gaseous Ta(OH)2⁻, triplet, anion of: dihydroxotantalum by PBE0-D3(BJ)//ωB97X-D3(BJ) (remark: the singlet is spin-contaminated, so the true gap is probably about twice this) -> relative electronic energy of the singlet (triplet = 0) 0.29 eV
[Zr(C4H4O6)(H2O)6]²⁺(aq), square antiprismatic, singlet, ligand bound by 1 alcohol O and 1 carboxyl O, protonated at alcohol O and carboxyl O; ligand, in any protonation state: L-tartrate by ωB97M-V/SMD//B3LYP-D4 with 12 explicit outer waters -> Σq_IAO(outer H2O) 0.72 e
In-Ga-Zn oxide (amorphous, 1:1:2 metal atomic ratio), O atom (bonded to 1 In and 2 Zn at 1.83 to 2.04 Å), pristine, quenched model 6 by r2SCAN with semicore states (remark: such values missed their lab check; a learned potential made the glass) -> C_Q(¹⁷O) 4.94 MHz
cleavage of the In(OH)–H bond in gas-phase InH(OH) by PBE0-D3(BJ)//ωB97X-D3(BJ) (remark: not checked against measurements) -> bond cleavage energy at 0 K 0.88 eV
SiH3 + OH abstraction channel of the gas-phase O + SiH4 reaction by ωB97X-D3(BJ) -> distance between the newly bonded O and H atoms in the second product 0.98 Å, O–H Mayer bond order in the second product (new bond) 0.99, O Hirshfeld charge (product 2) -0.17 e
aqueous equilibrium [Fe(CN)5(H2O)]²⁻ + CN⁻ ⇌ [Fe(CN)6]³⁻ + H2O, ligand, in any protonation state: cyanide by r2SCAN-D4/SMD//B3LYP-D4 with no outer waters (remark: the same calculation in ωB97M-V/SMD missed its lab check; the method's mean absolute error on like measurements is 8.8 log units; a species' energy may be somewhat high, as it was relaxed in another filling of its open shell) -> log10 of the stability constant at 25 °C 14.3
SiGe (space group F-43m) doped with B to 1.5×10²¹ cm⁻³ (6.25% substitution of Si), ordered alloy, neutral dopants in a periodic supercell, undoped r2SCAN lattice parameters, without SOC by HSE06 on r2SCAN geometries (remark: not checked against measurements) -> Fermi velocity relative to that of the undoped band, corrected for supercell zone folding 1, unfolded spectral weight at the Fermi level 99 %, proportion of the band's wavefunction weight on B sites at E = E_F 3.3 %, wavefunction weight of the undoped band on the replaced atom at k_F 2.5 %
gas-phase dissociation Mo(MeCp)(CO) → Mo(CO) + MeCp by r2SCAN-D4//ωB97X-D3(BJ) (remark: not checked against measurements; a ground state's spin is unsure) -> bond cleavage energy at 0 K 3.79 eV
ligand redistribution TaCl5(g) + SiH2Cl2(g) → TaHCl4(g) + SiHCl3(g) by PW6B95-D3(BJ)//ωB97X-D3(BJ) (remark: not checked against measurements) -> 298 K reaction enthalpy 30.1 kJ mol⁻¹
α-quartz SiO2 (space group #154), silicon-site osmium, net spin moment: 1 μB for charge +1, 0 μB for charge 0 by HSE (remark: the spin is unsure; such barriers missed their lab check, and real ones can be far lower) -> Marcus barrier for hole capture in charge state 0 0.90 eV
bare Cu(111) slab, reaction HfCp(NMe2)3 → C11H22HfN3* + H* (by C-H scission; HfCp(NMe2)3 = (cyclopentadienyl)tris(dimethylamido)hafnium) at a full inhibitor layer of benzenethiol (bound by PhSH → C6H5S* + ½ H2; 5.4 per nm²), less one molecule per cell,, 1.48 nm² surface unit cell, gas-phase pressure of 10 Pa by transition-state theory on rev-vdW-DF2//r2SCAN+rVV10 (remark: not checked against measurements; a higher saddle may lie on the way; a product has no bond to the surface, and might desorb; a surface atom is drawn up, over an unknown barrier; an unconfirmed saddle; with estimated vibrations) -> log10 of the net rate per site in s⁻¹ at 150 °C, ignoring competing reactions -29.9, log10 of the net rate per site in s⁻¹ at 250 °C, ignoring competing reactions -24.7, log10 of the net rate per site in s⁻¹ at 350 °C, ignoring competing reactions -21.1
decomposition of surface-bound MoOCl4 to surface-bound MoCl4 and O on Mo(110) with 10.7 coadsorbed H atoms per nm², slab cell with a surface area of 1.12 nm² by RPBE//rev-vdW-DF2 (remark: the layer rearranges into a higher form than its reference, and a lower one may exist; no saddle, as the path falls straight to the products) -> top of the proposed energy profile, with the gas-phase reactant as the zero of energy -1.95 eV
gas-phase reaction AlCl(OiPr)2 → Al(OiPr)2 + Cl by PBE0-D3(BJ) -> r(Al-Cl), leaving ligand, reactant geometry 2.088 Å, total Wiberg-Mayer bond index to the leaving ligand 0.94, reciprocal of the compliance constant of the bond that breaks 260 N/m, net Bader charge on the leaving group in the reactant -0.82 e, non-ZPE-corrected dissociation energy to fragments in their unrelaxed geometries 496 kJ mol⁻¹
c-Si, interstitial arsenic atom, charge state 0, total spin 1/2, point group approx. Cs by DD-PBE0 on HSE06 geometries -> total arsenic spin population 0.38 electrons, total silicon spin population 0.62 electrons
tetragonal P42/nmc ZrO2 with V substituting 12.5% of the cation sites and N substituting 6.25% of the anion sites, zero stress, one Zr28V4O60N4 special quasirandom structure (SQS) by GGA-PBEsol (remark: the same calculation in r2SCAN+rVV10 missed its lab check; the tetragonal cell is distorted, and is tetragonal only on average) -> ε_r^S (static, mean) 36.5, lowest principal static dielectric constant at constant strain 21.6, intermediate principal value of the clamped static dielectric tensor 39.8, largest eigenvalue of the static dielectric tensor at fixed strain 48.1
MoSi2 (space group #139), free-standing (001) nanofilm (thickness 0.39 nm), 3-atomic-layer slab, Si-terminated on both sides, unrelaxed spacing of 1.29 Å to the subsurface Mo layer by RPBE on rescaled r2SCAN geometries (remark: not checked against measurements; the relaxation wasn't fully converged) -> energy ΔE above the bulk crystalline phase (T = 0 K) 0.932 eV per atom, excess energy per unit nominal surface area at 0 K 2.15 J m⁻²
layer of atomic N on the Ir(111) surface, nitrogen coverage 10.3 nm⁻² by RPBE on rescaled rev-vdW-DF2 geometries (remark: the same calculation in rev-vdW-DF2 missed its lab check on pure metals; metastable, as a structure with two adatoms bonded lies lower) -> mean adsorption energy per N atom (N taken from gaseous NH3 minus 3/2 H2, negative if exothermic) 1.54 eV
gas-phase ion-pair formation e⁻ + CH2FCH=CH2 → C2H3⁺ + CH2F⁻ + e⁻, parent molecule: 3-fluoropropene by CCSD(T)//ωB97X-D3(BJ) (remark: not checked against measurements) -> thermodynamic threshold (T = 0 K) 12.75 eV
amorphous In-Ga-Zn oxide (In:Ga:Zn = 10:1:1), O atom (bonded to 3 In; 4.00 Å from the defect) at an O vacancy (charge 0; the missing O was bonded to 2 In and 1 Ga; nearest metals Ga at 1.8 Å, In at 2.1 Å, In at 2.6 Å, In at 3.1 Å and In at 3.2 Å) by LAK on r2SCAN geometries (remark: such values missed their lab check; a learned potential made the glass; it may ionize in a larger cell; the sign means little, as η is near 1) -> C_Q(¹⁷O) 2.65 MHz
hydrogenated amorphous silicon carbonitride (SiCN:H) with 39% H (modelled as Si36N22C28H54), reaction Si-C + HBr → Si-Br + H-C of one molecule with one Si-C bond, at one 1.87 Å bond picked as typical, with the attacked Si bonded to 1 N and 3 C, and the leaving C to 2 H and 2 Si at angles of 105°, 113° and 117° to the bond, with the molecule beside it, before it reacts by r2SCAN+rVV10 (remark: the glass is a bond-switching model) -> partial charge of the attacked silicon from Bader analysis 2.86 e, AIM charge on the departing carbon atom -1.46 e, Bader charge on the Br atom of the molecule -0.17 e, Bader charge on the transferred H atom 0.16 e
hcp Ru (space group #194), substitutional gallium atom by RPBE (remark: the same calculation in PBEsol missed its lab check) -> lowest principal value of the force dipole tensor (positive when it dilates the crystal) 1.3 eV, middle principal value of the elastic dipole tensor P_ij (positive = expands the crystal) 1.3 eV, largest eigenvalue of the defect force-dipole tensor (positive when the defect expands the lattice) 4.3 eV
gas-phase dissociative ionization e⁻ + SiMe(OH)3 → Si(OH)3 + CH3⁺ + 2 e⁻ by ωB97M-V//ωB97X-D3(BJ) (remark: not checked against measurements) -> thermodynamic threshold (T = 0 K) 13.95 eV
β-Si3N4 (space group P63/m), Mg on Si's site, charge -2, atom: N with 2 Si at 1.65 Å and 1 Mg at 1.94 Å, 1.9 Å from the defect by HSE06 ΔSCF on r2SCAN geometries (remark: such values missed their lab check) -> N 1s XPS chemical shift vs. the equivalent site in the defect-free crystal -2.70 eV, N 1s core-level binding energy shift relative to the average over N sites in the perfect crystal -2.60 eV
amorphous Zr2Al2O7, reaction Al-O + H2O → Al-OH + H-O of one molecule with one Al-O bond, at one 1.79 Å bond picked for a low product, with the attacked Al bonded to 4 O, and the leaving O to 2 Al and 1 Zr at angles of 112° and 135° to the bond by r2SCAN on r2SCAN+rVV10 geometries (remark: the same calculation in r2SCAN+rVV10 missed its lab check on reaction energies; a learned potential made the glass; other bonds change too; the search is unsure in glasses with a metal; the molecule falls apart with no barrier; the attacked bond doesn't fully break) -> energy of the product minus that of the free molecule plus the empty glass -0.60 eV